According to r2SCAN+D3(BJ), a sheet of Ti2PSe2 has a density of states within about 0.2 eV of the Fermi level of 0.385 states/eV per atom.
According to BEEF-vdW, a sheet of Mn2Ga2Se5 (two monolayers in the same orientation, selenium above selenium) has a density of states within about 0.2 eV of the Fermi level of 0.206 states/eV per atom and a largest spin moment on one atom of 4.290 μB.
At the HISS+SOC level, a sheet of Co2AsTe2 shows a density of states within about 0.2 eV of the Fermi level of 0.149 states/eV per atom.
According to SOGGA, a sheet of Mn2SSe2 (two layers, parallel, Se over S) has a density of states within about 0.2 eV of the Fermi level of 0.449 states/eV per atom, a spin polarisation near the Fermi level of 29.45 % and a largest spin moment on one atom of 3.735 μB.
According to rev-vdW-DF2, a sheet of PbZnSe2 (two monolayers stacked with a 180° twist, selenium above selenium) has a density of states within about 0.2 eV of the Fermi level of 0.370 states/eV per atom and a binding energy of the two layers of 0.456 J/m².
According to vdW-DF2, a sheet of nickel(II) telluride (NiTe) has a density of states within about 0.2 eV of the Fermi level of 1.100 states/eV per atom.
According to vdW-DF3-opt2, a sheet of tantalum diselenide (TaSe2) (two monolayers stacked with a 180° twist, selenium above selenium) has a density of states within about 0.2 eV of the Fermi level of 0.574 states/eV per atom.
According to v2-sregTM, a sheet of TaNbCSe2 (parallel bilayer, Se-on-Nb stacking) (remark: doubtful) has a density of states within about 0.2 eV of the Fermi level of 0.232 states/eV per atom.
At the rev-vdW-DF2 level, a sheet of tantalum disulfide (TaS2) shows a density of states within about 0.2 eV of the Fermi level of 0.798 states/eV per atom.
At the r2SCAN+D3(BJ) level, a sheet of HfBiTe (bilayer, 180° twist, Te on top of Bi) shows a density of states within about 0.2 eV of the Fermi level of 0.424 states/eV per atom and a binding energy of the two layers of 0.283 J/m².
At the r2SCAN+rVV10 level, a sheet of ferrous chloride (FeCl2) shows a density of states within about 0.2 eV of the Fermi level of 0.721 states/eV per atom, a spin polarisation near the Fermi level of -100 % and a largest spin moment on one atom of 3.611 μB.
According to DFT (LDA), a sheet of MnSeTe has a density of states within about 0.2 eV of the Fermi level of 0.634 states/eV per atom, a spin polarisation near the Fermi level of -29.12 % and a largest spin moment on one atom of 2.804 μB.
According to DFT (r2SCAN), a sheet of Ni2AsSe2 has a density of states within about 0.2 eV of the Fermi level of 0.451 states/eV per atom.
According to DFT (LDA), a sheet of PbSnSe2 (bilayer, 180° twist, Pb on top of Sn) has a density of states within about 0.2 eV of the Fermi level of 0.301 states/eV per atom.
At the rVV10 level, a sheet of SnZnS2 (2L, θ = 0°, S-over-hollow registry) shows a density of states within about 0.2 eV of the Fermi level of 0.343 states/eV per atom and a binding energy of the two layers of 0.437 J/m².
At the HISS level, a sheet of Ni3GaTe2 (bilayer, 180° twist, Te on top of Ni) shows a density of states within about 0.2 eV of the Fermi level of 0.373 states/eV per atom.
At the HSE03 level, a sheet of InSb2Se (two layers, turned 180°, Sb over Se) shows a density of states within about 0.2 eV of the Fermi level of 0.392 states/eV per atom.
At the MS-B86bl level, a sheet of Ni3GeTe2 (bilayer, 180° twist, Te on top of Ge) shows a density of states within about 0.2 eV of the Fermi level of 0.528 states/eV per atom.
At the OFR2 level, a sheet of Ta2CSeTe (parallel bilayer, Te-on-C stacking) shows a density of states within about 0.2 eV of the Fermi level of 0.197 states/eV per atom.
According to r2SCAN+rVV10, a sheet of NbSeTe (bilayer, 180° twist, Se on top of Nb) has a density of states within about 0.2 eV of the Fermi level of 0.986 states/eV per atom.
At the rVV10 level, a sheet of ErHCl shows a density of states within about 0.2 eV of the Fermi level of 2.433 states/eV per atom, a spin polarisation near the Fermi level of -93.79 % and a largest spin moment on one atom of 2.539 μB.
At the HSE06+D3(BJ) level, a sheet of Ni2SnTe2 (two layers, turned 180°, Te over Ni) shows a density of states within about 0.2 eV of the Fermi level of 0.383 states/eV per atom.
According to DFT (LDA), a sheet of SnAsSe3 (two monolayers stacked with a 180° twist, selenium above selenium) has a density of states within about 0.2 eV of the Fermi level of 0.527 states/eV per atom.